Compound	Symmetry	Method	Result
SnGa₆Ag₈	R-3, rhombohedral	DFT (r2SCAN)	interband contribution to ε_2 at 0.5 eV 152; interband contribution to ε_2 at 0.75 eV 88; interband contribution to ε_2 at 1 eV 59; interband contribution to ε_2 at 1.25 eV 42; interband contribution to ε_2 at 1.5 eV 32; interband contribution to ε_2 at 2 eV 19
Zn₃Rh₄Mn	Pmmm, orthorhombic	DFT (r2SCAN)	interband contribution to ε_2 at 0.5 eV 122; interband contribution to ε_2 at 0.75 eV 53; interband contribution to ε_2 at 1 eV 29; interband contribution to ε_2 at 1.25 eV 18; interband contribution to ε_2 at 1.5 eV 15; interband contribution to ε_2 at 2 eV 17
Mo₃W	Cmcm, orthorhombic	DFT (r2SCAN)	interband contribution to ε_2 at 0.5 eV 35; interband contribution to ε_2 at 0.75 eV 26; interband contribution to ε_2 at 1 eV 23; interband contribution to ε_2 at 1.25 eV 20; interband contribution to ε_2 at 1.5 eV 22; interband contribution to ε_2 at 2 eV 28
NiCo₄Sc₅	P4/mmm, tetragonal	DFT (r2SCAN)	interband contribution to ε_2 at 0.5 eV 21; interband contribution to ε_2 at 0.75 eV 24; interband contribution to ε_2 at 1 eV 22; interband contribution to ε_2 at 1.25 eV 16; interband contribution to ε_2 at 1.5 eV 15; interband contribution to ε_2 at 2 eV 13
AgSr₄	Pm-3m, cubic	DFT (r2SCAN)	interband contribution to ε_2 at 3 eV 2.3; interband contribution to ε_2 at 5 eV 1.3
Hf3O	R-3c	DFT (r2SCAN)	interband contribution to ε_2 at 3 eV 16; interband contribution to ε_2 at 5 eV 6.7
Al₃Au₂La	P6/mmm, hexagonal	DFT (r2SCAN)	interband contribution to ε_2 at 3 eV 11; interband contribution to ε_2 at 5 eV 7.1
TiAl₃N₄	Pm-3m, cubic	DFT (r2SCAN)	interband contribution to ε_2 at 3 eV 0.71; interband contribution to ε_2 at 5 eV 1.9
Ni₄Sc₅Ge₆	Immm, orthorhombic	DFT (r2SCAN)	interband contribution to ε_2 at 0.5 eV 41; interband contribution to ε_2 at 0.75 eV 29; interband contribution to ε_2 at 1 eV 23; interband contribution to ε_2 at 1.25 eV 22; interband contribution to ε_2 at 1.5 eV 22; interband contribution to ε_2 at 2 eV 21
NbIr3In2	P4/mmm	DFT (r2SCAN)	interband contribution to ε_2 at 3 eV 14; interband contribution to ε_2 at 5 eV 11
Ni5GeP2	Immm	DFT (r2SCAN)	interband contribution to ε_2 at 0.5 eV 87; interband contribution to ε_2 at 0.75 eV 55; interband contribution to ε_2 at 1 eV 34; interband contribution to ε_2 at 1.25 eV 27; interband contribution to ε_2 at 1.5 eV 19; interband contribution to ε_2 at 2 eV 15
Tc₂Dy	P6₃/mmc, hexagonal	DFT (r2SCAN)	interband contribution to ε_2 at 3 eV 18; interband contribution to ε_2 at 5 eV 7.9
Fe₁₂Nd₂P₇	P-6, hexagonal	DFT (r2SCAN)	interband contribution to ε_2 at 3 eV 12; interband contribution to ε_2 at 5 eV 8.4
Sn₂Pt₂ZrSc	R3m, rhombohedral	DFT (r2SCAN)	interband contribution to ε_2 at 0.5 eV 29; interband contribution to ε_2 at 0.75 eV 13; interband contribution to ε_2 at 1 eV 6.1; interband contribution to ε_2 at 1.25 eV 3.4; interband contribution to ε_2 at 1.5 eV 2.4; interband contribution to ε_2 at 2 eV 2.2
Ta2PdSe4S2	C2/m	r2SCAN+rVV10	interband contribution to ε_2 at 0.5 eV 2.8; interband contribution to ε_2 at 0.75 eV 2.6; interband contribution to ε_2 at 1 eV 8.9; interband contribution to ε_2 at 1.25 eV 5.2; interband contribution to ε_2 at 1.5 eV 3.9; interband contribution to ε_2 at 2 eV 7.1
Ir₁₂ZrHf₃	P4/mmm, tetragonal	DFT (r2SCAN)	interband contribution to ε_2 at 3 eV 24; interband contribution to ε_2 at 5 eV 16
Nb₁₂P₇	P-6, hexagonal	DFT (r2SCAN)	interband contribution to ε_2 at 3 eV 19; interband contribution to ε_2 at 5 eV 10
GaZnAg₆Ba₂	R-3m, rhombohedral	DFT (r2SCAN)	interband contribution to ε_2 at 0.5 eV 75; interband contribution to ε_2 at 0.75 eV 51; interband contribution to ε_2 at 1 eV 28; interband contribution to ε_2 at 1.25 eV 22; interband contribution to ε_2 at 1.5 eV 18; interband contribution to ε_2 at 2 eV 14
PtPd₃Si₂	Pmc2₁, orthorhombic	DFT (r2SCAN)	interband contribution to ε_2 at 0.5 eV 33; interband contribution to ε_2 at 0.75 eV 17; interband contribution to ε_2 at 1 eV 20; interband contribution to ε_2 at 1.25 eV 23; interband contribution to ε_2 at 1.5 eV 26; interband contribution to ε_2 at 2 eV 25
Bi₂PtCa	P4/nmm, tetragonal	r2SCAN+rVV10	interband contribution to ε_2 at 0.5 eV 76; interband contribution to ε_2 at 0.75 eV 52; interband contribution to ε_2 at 1 eV 43; interband contribution to ε_2 at 1.25 eV 25; interband contribution to ε_2 at 1.5 eV 18; interband contribution to ε_2 at 2 eV 9.9
LuNi2O4	Fd-3m	r2SCAN+U	interband contribution to ε_2 at 3 eV 0.66; interband contribution to ε_2 at 5 eV 2.7
Mg6Cu16Si7-type Ni₁₆Ta₆Ge₇	-	DFT (r2SCAN)	interband contribution to ε_2 at 3 eV 14; interband contribution to ε_2 at 5 eV 9.0
In₅Pd₄Rh	P4/mmm, tetragonal	DFT (r2SCAN)	interband contribution to ε_2 at 3 eV 8.8; interband contribution to ε_2 at 5 eV 7.5
AuV₄C₂As	P-6m2, hexagonal	DFT (r2SCAN)	interband contribution to ε_2 at 3 eV 9.2; interband contribution to ε_2 at 5 eV 14
Zn₅Am	P6/mmm, hexagonal	DFT (r2SCAN)	interband contribution to ε_2 at 3 eV 18; interband contribution to ε_2 at 5 eV 5.5
Ba3Sr3Au4	Amm2	DFT (r2SCAN)	interband contribution to ε_2 at 0.5 eV 58; interband contribution to ε_2 at 0.75 eV 47; interband contribution to ε_2 at 1 eV 39; interband contribution to ε_2 at 1.25 eV 24; interband contribution to ε_2 at 1.5 eV 17; interband contribution to ε_2 at 2 eV 9.6
InPt₂Hf₂	P4/mbm, tetragonal	DFT (r2SCAN)	interband contribution to ε_2 at 3 eV 16; interband contribution to ε_2 at 5 eV 10
PdIr₃	I4/mmm, tetragonal	DFT (r2SCAN)	interband contribution to ε_2 at 3 eV 17; interband contribution to ε_2 at 5 eV 4.9
Ga₂V₃TiC₂	P3m1, trigonal	DFT (r2SCAN)	interband contribution to ε_2 at 3 eV 17; interband contribution to ε_2 at 5 eV 14
Y₄Se₃S	Pm-3m, cubic	DFT (r2SCAN)	interband contribution to ε_2 at 3 eV 1.1; interband contribution to ε_2 at 5 eV 4.8
Sc3Ru2Ag	P4/mmm	DFT (r2SCAN)	interband contribution to ε_2 at 3 eV 12; interband contribution to ε_2 at 5 eV 10
La6GeSi2Br3	C2/m	r2SCAN+rVV10	interband contribution to ε_2 at 3 eV 10; interband contribution to ε_2 at 5 eV 4.3